Calculated properties

crystal & symmetry & functional & remark & mixing enthalpy with respect to F-43m BSb and F-43m BAs [meV/atom] \\
\hline
B4SbAs3 & P-43m & LDA & doubtful: it includes the strain energy of another functional's geometry & 50.37 \\